LDA gives HfMoO4 in No. 4 a density of states within about 0.4 eV of the Fermi energy of 0.370 states/eV per atom.
r²SCAN gives ScCoSi in Pnma a density of states within about 0.4 eV of the Fermi energy of 0.500 states/eV per atom.
MS2 predicts that ZnTe in Cmcm has a density of states within about 0.4 eV of the Fermi energy of 0.273 states/eV per atom.
GGA-PBE gives Hf3ScTi4Si8 in No. 6 (remark: doubtful: the average over energy may be far from the value at the Fermi level itself, and can even change the other way) a density of states within about 0.4 eV of the Fermi energy of 0.399 states/eV per atom.
r²SCAN predicts that Pt7PdGeSi7 in No. 6 (under uniaxial strain of +1.5% in the [001] direction, other dimensions fixed) has a density of states within about 0.4 eV of the Fermi energy of 0.266 states/eV per atom, a strain-induced change in total energy of 2.802 meV per atom and a tension-positive uniaxial stress of 3.995 GPa.
optB86b-vdW predicts that Pb3Ge13 in P3m1 has a density of states within about 0.4 eV of the Fermi energy of 0.188 states/eV per atom.
GGA-PBE gives CdGeS2 in I4/mcm a density of states within about 0.4 eV of the Fermi energy of 0.277 states/eV per atom.
GGA-PBE predicts that Co2Si-type Ni2Ge (-2.25% equibiaxial strain in (001), other strain components zero) has a density of states within about 0.4 eV of the Fermi energy of 0.474 states/eV per atom, a strain-induced change in total energy of 15.39 meV per atom and a mean biaxial stress (tension positive) of -9.142 GPa.